BCl2 adsorbed on bare Cu(111) (coverage 1.14 per nm², intact) was studied in rev-vdW-DF2, where its shortest B-Cu bond length between adsorbate and surface equals 2.11 angstrom.